DFT results

TiMoAlC (space group P-6m2) | PET-OMAD-S (machine-learned potential) | mean atomic volume: 13.2 Å³ per atom